Calculated properties

crystal; symmetry; system; functional; remark; result
Hf3VCo4; P4/mmm, No. 123; +2% biaxial strain in the (001) plane, other dimensions held; PBEsol; doubtful; ΔE vs. the undeformed cell 12.60 meV/atom
Ag2HgSnSTe3; Cm, No. 8; +0.8% biaxial strain in the (010) plane; OFR2; -; "ΔE vs. the undeformed cell 0.647 meV/atom; direction-averaged in-plane stress σ_ip (positive for tension) 0.491 GPa"
In4Ga3AlAs8; P-4m2; -3% uniaxial strain along [110]; PBEsol; -; "ΔE vs. the undeformed cell 4.074 meV/atom; uniaxial normal stress (compression negative) -1.613 GPa"
ZnGaAsS; R3m, No. 160; -1.6% biaxial strain in the (0001) plane; PBEsol; -; "ΔE vs. the undeformed cell 6.329 meV/atom; direction-averaged in-plane stress σ_ip (positive for tension) -2.719 GPa"
In8Al2P8BiSb; Pm, No. 6; +2% biaxial strain in the (010) plane, other dimensions held; PBEsol; -; "ΔE vs. the undeformed cell 9.070 meV/atom; direction-averaged in-plane stress σ_ip (positive for tension) 2.675 GPa"
rhombohedral BiAlO3; R3c; -2.4% uniaxial strain along [11-20]; PBEsol; -; "ΔE vs. the undeformed cell 4.888 meV/atom; uniaxial normal stress (compression negative) -5.875 GPa"
PuCoC2; Amm2, No. 38; +2.25% biaxial strain in the (001) plane; CHGNet 0.3.0 (machine-learned potential); -; "ΔE vs. the undeformed cell 6.495 meV/atom; direction-averaged in-plane stress σ_ip (positive for tension) 3.426 GPa"
TiNbN2; P4/mmm, No. 123; -0.8% biaxial strain in the (001) plane; PBEsol; doubtful; ΔE vs. the undeformed cell 3.077 meV/atom
Sr4Sn3Si; Pmm2, No. 25; +3% uniaxial strain along [001], other dimensions held; MACE-MPA-0 (machine-learned potential); -; "ΔE vs. the undeformed cell 6.163 meV/atom; uniaxial normal stress (compression negative) 1.898 GPa"
Ta3Ni4; I4/mmm; -1% uniaxial strain along [100]; MACE-MPA-0 (machine-learned potential); -; "ΔE vs. the undeformed cell 0.475 meV/atom; uniaxial normal stress (compression negative) -1.075 GPa"
indium gallium zinc oxide; R3m, No. 160; +3% shear strain between [11-20] and [1-100]; PBEsol; -; "ΔE vs. the undeformed cell 1.792 meV/atom; shearing stress (τ) 1.674 GPa"
Ta2N; P-31m; -2.4% uniaxial strain along [1-100]; optPBE-vdW; doubtful; ΔE vs. the undeformed cell 7.951 meV/atom